Computed values

Mn13Ge2 in P-1, #2, (001) surface plane by r2SCAN meta-GGA -> ΔE_H* (r2SCAN) -0.71 eV, ΔE_N* (r2SCAN) -1.33 eV, E_ads(H) − E_ads(N) (r2SCAN) 0.619 eV
Y4NaSe5 in Immm, #71 by r2SCAN meta-GGA -> shear modulus μ 40 GPa, tensile modulus 100 GPa